RPBE//r²SCAN+rVV10 predicts that the etch step (*O)2SiF2 + HF(g) + MeOH(g) → (*O)SiF3 + *OH + CH3OH(g) (HF breaking the Si-O back bond, with MeOH as the proton's relay) on OH-terminated α-quartz SiO₂(0001) (geminal silanols, 9.7 OH/nm²) (A_cell = 1.44 nm²) (remark: not checked against measurements) has a total adsorption energy of the two co-adsorbed reactants (negative for exothermic adsorption) of -0.76 eV, a reaction energy from separated reactants to separated products of 0.40 eV, an energy of reaction for the most favourable site examined, with reactants and products at infinite separation of 0.12 eV and a ΔE (separated reactants → adsorbed products) of 0.48 eV.
rev-vdW-DF2//r²SCAN+rVV10 predicts that the etch step (*N)2(*NH)Si(SH) + HF(g) + H2O(g) → (*N)2SiF(SH) + *NH2 + H2O(g) (HF breaking the Si-N back bond (to *NH), with H2O as the proton's relay) on (0001) surface of β-Si₃N₄ terminated by NH₂ (6.0 nm⁻²) and NH (6.0 nm⁻²) (A_cell = 1.50 nm²) (remark: not checked against measurements; a proton is already shared or passed in the adsorbed state) has a total adsorption energy of the two co-adsorbed reactants (negative for exothermic adsorption) of -1.34 eV.
r²SCAN+rVV10 predicts that the etch step (*Ge)(*GeH)Ge(OH)2 + H2O(g) + H2O(g) → (*Ge)Ge(OH)3 + *GeH2 + H2O(g) (H2O breaking the Ge-Ge chain bond, with a second H2O as the proton's relay; once the site has reacted with 1 H2O) on Ge(110), with one H on each top Ge atom (1.36 nm² cell) (remark: not checked against measurements) has a total adsorption energy of the two co-adsorbed reactants (negative for exothermic adsorption) of -1.02 eV, a reaction energy from separated reactants to separated products of 0.50 eV, an energy of reaction for the most favourable site examined, with reactants and products at infinite separation of 0.44 eV, a ΔE (separated reactants → adsorbed products) of 0.14 eV and a desorption energy of the gas-phase product of 0.36 eV.